We ran DFT (r2SCAN) on Mn solute atom in the Σ9 (114)/[1-10] symmetric tilt GB of face-centred cubic Cu (most stable site, one solute atom per 1.08 nm²) and found that its nearest Cu neighbor distance of the Mn solute is 2.57 angstrom, its atoms-in-molecules (AIM) charge of the Mn solute atom is 0.75 e, its Hirshfeld-projected local moment on the Mn impurity atom is 4.05 Bohr magnetons and its manganese solute atomic volume from Voronoi analysis is 13.1 Å³.